First-principles data

We ran r²SCAN with a full core hole on an O atom (neighbours Ga at 1.84 Å (which has 5 O), Ga at 1.86 Å (4 O), Ga at 1.96 Å (3 O); 2.85 Å from the defect) at an O vacancy (charge 0; the missing O was bonded to 3 Ga; nearest metals Ga at 1.5 Å, Ga at 1.9 Å, Ga at 2.2 Å, Ga at 3.1 Å and Zn at 3.4 Å) in a-GaZnO (Ga:Zn = 2:1) (1 eV broadening, energy scale calibrated to ZnO's measured peak) (remark: not checked against measurements; a learned potential made the glass; includes a lasting rearrangement of the glass) and found that its peak cross-section of the O K-edge absorption (1st of 3 peaks) is 1.21 Mb, its peak cross-section of the O K-edge absorption (2nd of 3 peaks) is 0.94 Mb and its peak cross-section of the O K-edge absorption (3rd of 3 peaks) is 0.37 Mb. When an O atom (neighbours Ga at 1.87 Å (which has 4 O), Zn at 1.96 Å (4 O), Zn at 2.02 Å (3 O), Zn at 2.26 Å (4 O); 2.62 Å from the defect) at an O vacancy (charge 0; the missing O was bonded to 1 Ga and 2 Zn; nearest metals Ga at 1.5 Å, Zn at 1.5 Å, Zn at 1.8 Å, Ga at 3.1 Å and Zn at 3.2 Å) in a-GaZnO (Ga:Zn = 1:5) (1 eV broadening, energy scale calibrated to ZnO's measured peak) is calculated with LAK with a full core hole on r²SCAN geometries (remark: not checked against measurements; a learned potential made the glass), the peak cross-section of the O K-edge absorption (1st of 2 peaks) is 1.06 Mb and the peak cross-section of the O K-edge absorption (2nd of 2 peaks) is 0.50 Mb. When an O atom (neighbours Ga at 1.86 Å (which has 4 O), Ga at 2.09 Å (6 O), In at 2.19 Å (6 O), In at 2.40 Å (6 O)) in a-InGaO (In:Ga = 3:1) (defect-free, quenched sample 6, rearranged to a lower form, 1 eV broadening, energy scale calibrated to ZnO's measured peak) is calculated with LAK with a full core hole on r²SCAN geometries (remark: not checked against measurements; a learned potential made the glass), the peak cross-section of the O K-edge absorption (1st of 6 peaks) is 0.75 Mb, the peak cross-section of the O K-edge absorption (2nd of 6 peaks) is 0.75 Mb, the peak cross-section of the O K-edge absorption (3rd of 6 peaks) is 0.79 Mb, the peak cross-section of the O K-edge absorption (4th of 6 peaks) is 0.91 Mb, the peak cross-section of the O K-edge absorption (5th of 6 peaks) is 0.52 Mb and the peak cross-section of the O K-edge absorption (6th of 6 peaks) is 0.38 Mb. When an O atom (neighbours In at 2.04 Å (which has 6 O), Zn at 2.09 Å (5 O), In at 2.23 Å (6 O), In at 2.26 Å (7 O)) in amorphous 2:1:1 indium-gallium-zinc oxide (defect-free, quenched sample 8, 1 eV broadening, energy scale calibrated to ZnO's measured peak) is calculated with r²SCAN with half a core hole (remark: not checked against measurements; a learned potential made the glass), the peak cross-section of the O K-edge absorption (1st of 5 peaks) is 1.01 Mb, the peak cross-section of the O K-edge absorption (2nd of 5 peaks) is 0.83 Mb, the peak cross-section of the O K-edge absorption (3rd of 5 peaks) is 0.78 Mb, the peak cross-section of the O K-edge absorption (4th of 5 peaks) is 0.90 Mb and the peak cross-section of the O K-edge absorption (5th of 5 peaks) is 0.43 Mb. We ran r²SCAN with a full core hole on an O atom (neighbours Ga at 1.84 Å (which has 4 O), Zn at 1.99 Å (5 O), Zn at 2.05 Å (4 O), Zn at 2.11 Å (4 O)) in a-GaZnO (Ga:Zn = 1:1) (defect-free, quenched sample 7, 1 eV broadening, energy scale calibrated to ZnO's measured peak) (remark: not checked against measurements; a learned potential made the glass) and found that its peak cross-section of the O K-edge absorption (1st of 3 peaks) is 1.08 Mb, its peak cross-section of the O K-edge absorption (2nd of 3 peaks) is 0.66 Mb and its peak cross-section of the O K-edge absorption (3rd of 3 peaks) is 0.35 Mb. We ran r²SCAN with half a core hole on an O atom (neighbours In at 2.01 Å (which has 5 O), In at 2.08 Å (5 O), In at 2.59 Å (6 O)) in amorphous InGaZnO$_4$ with a low mass density of 5.53 g cm⁻³ (defect-free, quenched sample 4, 1 eV broadening, energy scale calibrated to ZnO's measured peak) (remark: not checked against measurements; a learned potential made the glass) and found that its peak cross-section of the O K-edge absorption (1st of 4 peaks) is 1.00 Mb, its peak cross-section of the O K-edge absorption (2nd of 4 peaks) is 0.69 Mb, its peak cross-section of the O K-edge absorption (3rd of 4 peaks) is 0.82 Mb and its peak cross-section of the O K-edge absorption (4th of 4 peaks) is 0.48 Mb. We ran r²SCAN with half a core hole on an O atom (neighbours Ga at 1.89 Å (which has 4 O), Zn at 2.11 Å (5 O), In at 2.19 Å (6 O), In at 2.43 Å (5 O)) in amorphous 2:3:1 indium-gallium-zinc oxide (defect-free, quenched sample 5, 1 eV broadening, energy scale calibrated to ZnO's measured peak) (remark: not checked against measurements; a learned potential made the glass) and found that its peak cross-section of the O K-edge absorption (1st of 3 peaks) is 0.90 Mb, its peak cross-section of the O K-edge absorption (2nd of 3 peaks) is 0.96 Mb and its peak cross-section of the O K-edge absorption (3rd of 3 peaks) is 0.82 Mb. We ran r²SCAN with half a core hole on an O atom (neighbours Ga at 1.81 Å (which has 4 O), Ga at 1.84 Å (4 O), Ga at 2.06 Å (6 O)) in a-InGaO (In:Ga = 1:5) (defect-free, quenched sample 3, 1 eV broadening, energy scale calibrated to ZnO's measured peak) (remark: not checked against measurements; a learned potential made the glass) and found that its peak cross-section of the O K-edge absorption (1st of 2 peaks) is 1.20 Mb and its peak cross-section of the O K-edge absorption (2nd of 2 peaks) is 1.01 Mb. We ran r²SCAN with a full core hole on an O atom (neighbours Ga at 1.90 Å (which has 5 O), Ga at 2.01 Å (5 O), In at 2.10 Å (6 O), In at 2.33 Å (6 O)) in a-InGaO (In:Ga = 2:1) (defect-free, quenched sample 8, 1 eV broadening, energy scale calibrated to ZnO's measured peak) (remark: not checked against measurements; a learned potential made the glass) and found that its peak cross-section of the O K-edge absorption (1st of 2 peaks) is 1.31 Mb and its peak cross-section of the O K-edge absorption (2nd of 2 peaks) is 0.83 Mb. We ran LAK with a full core hole on r²SCAN geometries on an O atom (neighbours Ga at 1.89 Å (which has 4 O), Ga at 1.94 Å (4 O), Ga at 2.00 Å (6 O), Zn at 2.26 Å (5 O)) in amorphous In-Ga-Zn oxide (In:Ga:Zn = 1:4:1) (defect-free, quenched sample 8, 1 eV broadening, energy scale calibrated to ZnO's measured peak) (remark: not checked against measurements; a learned potential made the glass) and found that its peak cross-section of the O K-edge absorption (1st of 2 peaks) is 1.22 Mb and its peak cross-section of the O K-edge absorption (2nd of 2 peaks) is 0.91 Mb. We ran LAK with a full core hole on r²SCAN geometries on an O atom (neighbours Zn at 1.90 Å (which has 4 O), In at 2.08 Å (5 O), In at 2.10 Å (6 O)) in amorphous 3:2:1 indium-gallium-zinc oxide (defect-free, quenched sample 6, 1 eV broadening, energy scale calibrated to ZnO's measured peak) (remark: not checked against measurements; a learned potential made the glass) and found that its peak cross-section of the O K-edge absorption (1st of 2 peaks) is 0.83 Mb and its peak cross-section of the O K-edge absorption (2nd of 2 peaks) is 0.92 Mb. We ran LAK with a full core hole on r²SCAN geometries on an O atom (neighbours In at 2.03 Å (which has 5 O), In at 2.04 Å (6 O), In at 2.10 Å (6 O)) in a-InGaO (In:Ga = 1:1) (defect-free, quenched sample 7, 1 eV broadening, energy scale calibrated to ZnO's measured peak) (remark: not checked against measurements; a learned potential made the glass) and found that its peak cross-section of the O K-edge absorption (1st of 2 peaks) is 0.95 Mb and its peak cross-section of the O K-edge absorption (2nd of 2 peaks) is 0.79 Mb. When an O atom (neighbours Zn at 2.00 Å (which has 4 O), Zn at 2.08 Å (6 O), In at 2.11 Å (5 O), In at 2.16 Å (5 O); 2.46 Å from the defect) at an O vacancy (charge +2; the missing O was bonded to 2 In and 1 Zn; nearest metals In at 2.3 Å, Zn at 2.6 Å, Zn at 2.8 Å, In at 2.9 Å and Zn at 3.2 Å) in amorphous In-Ga-Zn oxide (In:Ga:Zn = 2:1:2) (1 eV broadening, energy scale calibrated to ZnO's measured peak) is calculated with r²SCAN with a full core hole (remark: not checked against measurements; a learned potential made the glass), the peak cross-section of the O K-edge absorption (1st of 2 peaks) is 0.94 Mb and the peak cross-section of the O K-edge absorption (2nd of 2 peaks) is 0.70 Mb. We ran r²SCAN with half a core hole on an O atom (neighbours Ga at 1.91 Å (which has 4 O), Ga at 1.98 Å (4 O), In at 2.19 Å (5 O), In at 2.26 Å (6 O); 2.0 Å from the defect) at an O vacancy (charge +2; the missing O was bonded to 1 In and 2 Ga; nearest metals Ga at 1.8 Å, In at 2.4 Å, Ga at 2.7 Å, Ga at 3.2 Å and In at 3.6 Å) in amorphous In-Ga-Zn oxide (In:Ga:Zn = 1:1:2) (1 eV broadening, energy scale calibrated to ZnO's measured peak) (remark: not checked against measurements; a learned potential made the glass) and found that its peak cross-section of the O K-edge absorption (1st of 4 peaks) is 1.50 Mb, its peak cross-section of the O K-edge absorption (2nd of 4 peaks) is 0.98 Mb, its peak cross-section of the O K-edge absorption (3rd of 4 peaks) is 0.69 Mb and its peak cross-section of the O K-edge absorption (4th of 4 peaks) is 0.46 Mb. When an O atom (neighbours In at 2.19 Å (which has 5 O), In at 2.22 Å (5 O), In at 2.23 Å (5 O), In at 2.44 Å (6 O)) in amorphous In-Zn oxide (In:Zn = 5:1) (defect-free, quenched sample 4, 1 eV broadening, energy scale calibrated to ZnO's measured peak) is calculated with LAK with a full core hole on r²SCAN geometries (remark: not checked against measurements; a learned potential made the glass), the peak cross-section of the O K-edge absorption (the only peak) is 1.30 Mb. When an O atom (neighbours Ga at 1.84 Å (which has 4 O), Zn at 1.92 Å (4 O), Zn at 1.92 Å (4 O)) in amorphous Ga-Zn oxide (Ga:Zn = 1:2) (defect-free, quenched sample 6, 1 eV broadening, energy scale calibrated to ZnO's measured peak) is calculated with r²SCAN with half a core hole (remark: not checked against measurements; a learned potential made the glass), the peak cross-section of the O K-edge absorption (the only peak) is 1.07 Mb. We ran r²SCAN with half a core hole on an O atom (neighbours Zn at 1.92 Å (which has 3 O), Ga at 2.10 Å (5 O), In at 2.10 Å (5 O), In at 2.58 Å (6 O); 3.3 Å from the defect) at an O vacancy (charge 0; the missing O was bonded to 1 In, 1 Ga and 1 Zn; nearest metals Ga at 1.5 Å, In at 1.7 Å, Zn at 2.3 Å, In at 3.2 Å and Zn at 3.4 Å) in amorphous In-Ga-Zn oxide (In:Ga:Zn = 4:2:3) (1 eV broadening, energy scale calibrated to ZnO's measured peak) (remark: not checked against measurements; a learned potential made the glass) and found that its peak cross-section of the O K-edge absorption (1st of 4 peaks) is 1.05 Mb, its peak cross-section of the O K-edge absorption (2nd of 4 peaks) is 0.87 Mb, its peak cross-section of the O K-edge absorption (3rd of 4 peaks) is 1.03 Mb and its peak cross-section of the O K-edge absorption (4th of 4 peaks) is 0.36 Mb. When an O atom (neighbours Ga at 1.84 Å (which has 5 O), In at 2.09 Å (5 O), In at 2.17 Å (6 O)) in amorphous 4:1:1 indium-gallium-zinc oxide (defect-free, quenched sample 6, 1 eV broadening, energy scale calibrated to ZnO's measured peak) is calculated with r²SCAN with a full core hole (remark: not checked against measurements; a learned potential made the glass), the peak cross-section of the O K-edge absorption (1st of 2 peaks) is 1.21 Mb and the peak cross-section of the O K-edge absorption (2nd of 2 peaks) is 0.75 Mb. When an O atom (neighbours Ga at 1.85 Å (which has 4 O), Ga at 1.87 Å (4 O), Zn at 2.00 Å (4 O)) in a-GaZnO (Ga:Zn = 5:1) (defect-free, quenched sample 7, 1 eV broadening, energy scale calibrated to ZnO's measured peak) is calculated with r²SCAN with a full core hole (remark: not checked against measurements; a learned potential made the glass), the peak cross-section of the O K-edge absorption (1st of 2 peaks) is 1.36 Mb and the peak cross-section of the O K-edge absorption (2nd of 2 peaks) is 0.68 Mb. We ran r²SCAN with half a core hole on the mean spectrum of 64 random O atoms in amorphous 2:2:1 indium-gallium-zinc oxide (defect-free, 1 eV broadening, energy scale calibrated to ZnO's measured peak) (remark: not checked against measurements; a learned potential made the glass) and found that its peak cross-section of the O K-edge absorption (1st of 2 peaks) is 0.91 Mb and its peak cross-section of the O K-edge absorption (2nd of 2 peaks) is 0.95 Mb. When an O atom (neighbours Ga at 1.85 Å (which has 4 O), Ga at 1.87 Å (4 O), In at 2.13 Å (5 O)) in amorphous 1:3:2 indium-gallium-zinc oxide (defect-free, quenched sample 7, 1 eV broadening, energy scale calibrated to ZnO's measured peak) is calculated with r²SCAN with half a core hole (remark: not checked against measurements; a learned potential made the glass), the peak cross-section of the O K-edge absorption (1st of 4 peaks) is 0.91 Mb, the peak cross-section of the O K-edge absorption (2nd of 4 peaks) is 0.98 Mb, the peak cross-section of the O K-edge absorption (3rd of 4 peaks) is 1.36 Mb and the peak cross-section of the O K-edge absorption (4th of 4 peaks) is 0.54 Mb. We ran LAK with a full core hole on r²SCAN geometries on an O atom (neighbours Zn at 1.95 Å (which has 4 O), In at 2.12 Å (4 O), In at 2.15 Å (4 O), Zn at 2.26 Å (4 O); 2.56 Å from the defect) at an O vacancy (charge 0; the missing O was bonded to 1 In, 1 Ga and 2 Zn; nearest metals Ga at 1.6 Å, Zn at 1.7 Å, In at 2.1 Å, Zn at 2.6 Å and Ga at 3.3 Å) in amorphous In-Ga-Zn oxide (In:Ga:Zn = 1:1:4) (1 eV broadening, energy scale calibrated to ZnO's measured peak) (remark: not checked against measurements; a learned potential made the glass) and found that its peak cross-section of the O K-edge absorption (1st of 3 peaks) is 0.94 Mb, its peak cross-section of the O K-edge absorption (2nd of 3 peaks) is 0.97 Mb and its peak cross-section of the O K-edge absorption (3rd of 3 peaks) is 0.50 Mb. When an O atom (of a hydroxyl; neighbours Zn at 2.04 Å (which has 4 O), Zn at 2.05 Å (4 O), In at 2.21 Å (6 O); H at 1.005 Å; 1.01 Å from the defect) at interstitial H (charge +1; as a hydroxyl; nearest metals Zn at 2.3 Å, Zn at 2.4 Å, In at 2.7 Å, Zn at 2.9 Å and Zn at 3.2 Å) in amorphous In-Zn oxide (In:Zn = 1:3) (1 eV broadening, energy scale calibrated to ZnO's measured peak) is calculated with LAK with a full core hole on r²SCAN geometries (remark: not checked against measurements; a learned potential made the glass; includes a lasting rearrangement of the glass), the peak cross-section of the O K-edge absorption (1st of 3 peaks) is 1.20 Mb, the peak cross-section of the O K-edge absorption (2nd of 3 peaks) is 1.02 Mb and the peak cross-section of the O K-edge absorption (3rd of 3 peaks) is 0.41 Mb. When an O atom (neighbours Zn at 1.91 Å (which has 4 O), In at 2.04 Å (5 O), In at 2.11 Å (5 O)) in amorphous In-Ga-Zn oxide (In:Ga:Zn = 3:1:2) (defect-free, quenched sample 5, 1 eV broadening, energy scale calibrated to ZnO's measured peak) is calculated with LAK with a full core hole on r²SCAN geometries (remark: not checked against measurements; a learned potential made the glass), the peak cross-section of the O K-edge absorption (1st of 3 peaks) is 0.93 Mb, the peak cross-section of the O K-edge absorption (2nd of 3 peaks) is 0.81 Mb and the peak cross-section of the O K-edge absorption (3rd of 3 peaks) is 0.58 Mb.